With r2SCAN+rVV10, we obtain for the etch step (*Si)2(*SiH)SiH + H(g) → (*Si)2SiH2 + *SiH• (H• breaking the Si-Si dimer bond; biaxially strained by +2%) on H-Si(100) surface (2×1, 1 H on each dimer atom) (1.23 nm² surface cell) a ZPE correction to the reaction energy (separated reactants → product) of 0.17 eV.